We ran DFT (r2SCAN) on Sr4Pd2Pt in R-3m and found that its unscreened free-carrier plasma energy ħω_p is 2.65 eV, its lowest plasmon frequency is 9.65 eV, its absorptance averaged over the solar spectrum in the opaque limit is 48 %, its T<sub>lum</sub> (film thickness 10 nm) is 32 %, its bandwidth of hyperbolic dispersion is 0.00 eV and its mean ε2 over 800–2500 nm (interband only, no Drude term) is 26. We ran DFT (r2SCAN) on Pd<sub>6</sub>NiCr<sub>2</sub> in Fmmm and found that its electron occupation of the 3d subshell per chromium atom is 4.8, its Cr 3d-band center vs. E<sub>F</sub> (occupied states) is -1.98 eV, its electron occupation of the 3d subshell per nickel atom is 8.7, its Ni 3d-band center vs. E<sub>F</sub> (occupied states) is -1.83 eV, its electron occupation of the 4d subshell per palladium atom is 9.3 and its Pd 4d-band center vs. E<sub>F</sub> (occupied states) is -3.00 eV. We ran DFT (r2SCAN) on La3Pd6Zn2 in Im-3m and found that its local magnetic moment on La is 0.05 μ_B. When Fe<sub>3</sub>Te<sub>2</sub>Se in Cmm2 is calculated with r2SCAN+rVV10 shifted to the HSE06 gap, the long-wavelength refractive index is 3.30, the ion-clamped dielectric constant is 10.9, the n at 589 nm is 4.61, the long-wavelength birefringence is 0.717, the 589 nm birefringence is 2.442 and the direct absorption onset at α = 1 μm⁻¹ is 1.37 eV. When PdBa<sub>2</sub>Cl<sub>6</sub> in P2<sub>1</sub>/c is calculated with r2SCAN+rVV10, the valence-band separation E<sub>v1</sub> − E<sub>v2</sub> is 0.00 eV. We ran r2SCAN+rVV10 shifted to the HSE06 gap on SnAg<sub>2</sub>SrSe<sub>2</sub>S<sub>2</sub> in C2 and found that its refractive index along the b axis at 589 nm is 2.68, its index of refraction at 10° to the a-axis for a wavelength of 589 nm is 2.99 and its RI at 589 nm (33° from the c axis) is 3.09. When VInCaF<sub>6</sub> in P312 is calculated with r2SCAN+U, the effective density of states at the valence band edge at room temperature is 1.1e+20 per cm³, the energy offset ΔE to the next same-spin valence band is 0.18 eV and the absolute energy difference between the majority- and minority-spin VBMs is 0.81 eV. When K<sub>2</sub>H<sub>3</sub>PO<sub>8</sub>Se in Pc is calculated with DFT (r2SCAN), the electron effective mass at 9° from the normal to the ab plane is 0.70 m₀, the effective electron mass in the b direction is 0.76 m₀ and the conduction-band effective mass at 9° from the a axis is 0.77 m₀. When Cs2CaPuI6 in Fm-3m is calculated with r2SCAN+U, the E<sub>f</sub> is -1.71 eV/atom. We ran DFT (r2SCAN) on SnNi<sub>4</sub>As<sub>3</sub> in Imm2 and found that its mean atomic volume is 14.7 Å3/atom. When ZrPd4Pt3 in Immm is calculated with DFT (r2SCAN) (remark: metallic, and in good metals electrons carry most of the heat), the bulk modulus divided by modulus of rigidity is 2.67, the compressional wave velocity is 4.59 km/s, the speed of sound (transverse waves) is 2.29 km/s, the average acoustic velocity is 2.57 km/s, the T<sub>Debye</sub> is 306 K and the minimum lattice thermal conductivity is 0.82 W/mK. When RbNdHgTe3 in Cmcm is calculated with hybrid DFT (HSE06) (remark: 4f levels left out), the calculated E<sub>g</sub> (direct) is 1.63 eV, the calculated band gap including spin-orbit coupling is 1.41 eV and the calculated minimum direct band gap with spin-orbit coupling is 1.41 eV. We ran DFT (r2SCAN) on In<sub>5</sub>Sc<sub>2</sub>La<sub>2</sub>Ca in P4/mbm and found that its ħω_p is 2.67 eV, its square root of the mean-square Fermi velocity is 3.29 ×10⁵ m/s, its electrical resistivity times electron MFP is 25.1 ×10⁻¹⁶ Ω m², its ω<sub>p</sub>,min is 2.58 eV, its max. plasma freq. is 2.72 eV and its resistivity × MFP along the best axis is 22.6 ×10⁻¹⁶ Ω m². When U<sub>2</sub>YRb<sub>3</sub>S<sub>6</sub> in C2/m is calculated with r2SCAN+rVV10, the net magnetic moment μ is 0.50 μ_B/atom. When In<sub>5</sub>KTe<sub>8</sub> in C2/m is calculated with r2SCAN+rVV10, the Bader partial charge averaged over K sites is 0.83 e, the Bader partial charge averaged over In sites is 0.88 e and the Bader partial charge averaged over Te sites is -0.65 e. When CuPd<sub>3</sub>Ca<sub>3</sub> in Cmcm is calculated with DFT (r2SCAN), the unscreened free-carrier plasma energy ħω_p is 3.76 eV, the minimum unscreened plasma energy over polarizations is 3.60 eV, the lowest plasmon frequency is 9.25 eV, the plasmonic quality factor −ε<sub>1</sub>/ε<sub>2</sub> at 633 nm is 0.34, the absorptance averaged over the solar spectrum in the opaque limit is 42 % and the T<sub>lum</sub> (film thickness 10 nm) is 40 %. When Y<sub>3</sub>GeO<sub>8</sub>H<sub>3</sub> in P2<sub>1</sub>/m is calculated with DFT (r2SCAN), the m<sub>e</sub>* at 12° from c is 0.50 m₀ and the conduction-band effective mass normal to that direction is 0.53 m₀. When VO<sub>2</sub> in I4/m is calculated with r2SCAN+U, the hole effective mass m<sub>h</sub>* in the (001) plane is 2.7 m₀ and the c-axis hole mass m<sub>h</sub>,c is 1.2 m₀. We ran r2SCAN+U+rVV10 on Mn<sub>3</sub>YCs<sub>2</sub>Cl<sub>12</sub> in R-3m and found that its local magnetic moment on Mn is 4.26 μ_B. We ran DFT (r2SCAN) on Ir<sub>6</sub>NiCr<sub>5</sub> in Immm and found that its D(E<sub>F</sub>) with spin-orbit interaction is 0.83 per eV per atom and its cohesive energy per atom with spin-orbit coupling (SOC) is 5.25 eV/atom. When PuTl<sub>3</sub>Br<sub>2</sub>Cl<sub>6</sub> in C2/m is calculated with r2SCAN+rVV10, the mean atomic volume is 32.4 Å3/atom. When Sc2Pt2Zn15 in R-3m is calculated with DFT (r2SCAN), the principal component of the electric field gradient at the scandium site is -1.53 ×10²¹ V/m², the electric field gradient asymmetry η at the scandium nucleus is 0.00, the modulus of the scandium nuclear quadrupole coupling e²Qq/h is 8.11 MHz and the Sc NQR frequency ν<sub>NQR</sub> (highest line) is 1.74 MHz. We ran DFT (r2SCAN) on Pu2Ti2O5Se2 in I4/mmm and found that its nearest-neighbour bond length d(Ti–O) is 1.80 Å, its nearest-neighbour bond length d(Pu–O) is 2.45 Å and its nearest-neighbour bond length d(Pu–Se) is 2.95 Å. We ran DFT (r2SCAN) on GaRu<sub>2</sub>ScC in Cmcm and found that its ε<sub>2</sub>^inter(3 eV) is 15 and its ε<sub>2</sub>^inter(5 eV) is 9.3. We ran r2SCAN+rVV10 shifted to the HSE06 gap on Bi<sub>2</sub>MgCaBa in Cmc2<sub>1</sub> and found that its RI at 589 nm (along a) is 4.75, its refractive index along the b axis at 589 nm is 4.43 and its refractive index along the c axis at 589 nm is 4.24. We ran r2SCAN+rVV10 on PdHg<sub>2</sub>TlBr<sub>8</sub> in P-1 and found that its hull distance is 90 meV atom⁻¹, its cohesive energy per atom is 2.15 eV/atom, its D<sub>calc</sub> is 5.93 g/cm³ and its formation energy per atom including spin-orbit coupling is -0.463 eV/atom. When CaPdSi2 in Cmcm is calculated with DFT (r2SCAN), the smallest silicon–silicon separation d<sub>min</sub> is 2.38 Å, the nearest-neighbour bond length d(Pd–Si) is 2.43 Å and the nearest-neighbour bond length d(Ca–Si) is 3.12 Å. We ran r2SCAN+rVV10 on Bi2PdF8 in C2/m and found that its Bader partial charge averaged over Bi sites is 2.28 e, its Bader partial charge averaged over Pd sites is 1.35 e and its Bader partial charge averaged over F sites is -0.74 e. When Bi<sub>2</sub>ZnCaNa<sub>2</sub> in Pmc2<sub>1</sub> is calculated with r2SCAN+rVV10, the mean atomic volume is 27.5 Å3/atom. We ran DFT (r2SCAN) on FeRhAu2 in P4mm and found that its R at λ = 450 nm is 62 %, its R at λ = 550 nm is 63 %, its R at λ = 633 nm is 63 % and its R at λ = 650 nm is 63 %. When Al<sub>20</sub>V<sub>2</sub>Sc in Fd-3m is calculated with DFT (r2SCAN), the Bader partial charge averaged over Sc sites is 1.46 e, the Bader partial charge averaged over V sites is -0.50 e and the Bader partial charge averaged over Al sites is -0.02 e. We ran DFT (r2SCAN) on BiTi<sub>6</sub>Sb in Amm2 and found that its ħω_p is 1.93 eV, its square root of the mean-square Fermi velocity is 1.99 ×10⁵ m/s, its electrical resistivity times electron MFP is 28.1 ×10⁻¹⁶ Ω m², its ω<sub>p</sub>,min is 1.81 eV, its max. plasma freq. is 2.14 eV and its resistivity × MFP along the best axis is 23.0 ×10⁻¹⁶ Ω m².